DFT results

When an ultrathin sheet of B2O3 (R-3c, no. 167) (layer count 2) is calculated with SCAN, the IP is 7.53 eV. When a neutral cadmium vacancy in lithium cadmium tin germanide Li2CdSnGe2 (R3m, no. 160) (24-atom supercell, referenced to the pure elements) is calculated with PBEsol, the defect formation enthalpy ΔH_f is 1.56 eV. When the (11-20) facet of titanium molybdenum carbide TiMoC2 (R-3m, no. 166) (film thickness 6.1 Å) is calculated with r²SCAN, the DOS near E_F (about ±0.2 eV) is 0.490 states/eV per atom. When an ultrathin sheet of Ta2PdS4Se2 (Cm, no. 8) (layer count 2) is calculated with PBE+D3(BJ) (remark: doubtful), the WF is 5.27 eV. When B19 IrW(100) surface (Pmma, no. 51) (film thickness 6.7 Å) is calculated with PBEsol, the WF is 5.19 eV. We ran r²SCAN on a neutral native oxygen interstitial in molybdenum oxide MoO3 (Pnna, no. 52) (calculated in a cell of 32 atoms) and found that its theoretical largest gap near E_F is 1.821 eV and its theoretical energy gap between occupied and unoccupied states is 1.821 eV. When undoped MoO3 (Pnma) is measured, the optical gap is 3.05 eV. When a neutral zirconium vacancy in ordered Zr0.25Ti0.75N (Pm-3m, no. 221) (32-atom supercell, referenced to the pure elements) is calculated with rev-vdW-DF2 (remark: doubtful: it includes the strain energy of another functional's geometry), the defect formation enthalpy ΔH_f is 3.97 eV. We ran PBE on Al3Ba3Si2Ge (R32, no. 155) and found that its theoretical bandgap is 0.00 eV. When CaAsP2 (C2/m, no. 12) is calculated with PET-OMAD-S (machine-learned potential), the isotropic aggregate V_S is 2.878 km s⁻¹ and the Debye temperature from elastic wave velocities is 348.9 K. We ran PBE on arsenic at the sulfur position in indium sulfide InS (Pnnm, no. 58) (6.25% As doping) (remark: doubtful) and found that its a-axis lattice constant is 5.055 Å. We ran r2SCAN+D3(BJ) on an ultrathin sheet of ordered Hf0.75Ti0.25S2 (P2/m, no. 10) (layer count 2) and found that its electron affinity χ is 5.62 eV. We ran PBEsol on neutral lithium at an interstitial site in α-Sn (calculated in a cell of 32 atoms) and found that its largest displacement magnitude among host-lattice atoms is 0.080 Å. When the barium strontium titanium oxide BaSrTi2O6 (Amm2, no. 38) is calculated with PBE, the ΔH_f is -3.09 eV/atom. When the (11-20) facet of iridium cobalt nickel silicide IrCoNiSi6 (P3m1, no. 156) (film thickness 5.8 Å) is calculated with PBEsol, the mean nearest-neighbor separation is 2.296 Å, the geometric slab thickness excluding atomic radii is 3.957 Å and the minimum atomic pair distance r_min is 2.231 Å. We ran WC on a neutral palladium antisite on the phosphorus site in palladium indium phosphide Pd5InP (P4/mmm, no. 123) (calculated in a cell of 28 atoms) (remark: doubtful) and found that its DOS near E_F (about ±0.4 eV) is 0.461 states/eV per atom. When SnCSi22 (Amm2) is calculated with AM05, the volume per atom is 19.7 Å³ per atom.